First-principles data

Formula, Space group, Theory, Remark, ΔH_mix relative to CdScBi (P4/nmm) and CdZrBi (P4/nmm) [meV per atom]
Cd₄ZrSc₃Bi₄, I4̄2m, vdW-DF-cx, doubtful: it includes the strain energy of another functional's geometry, 15.83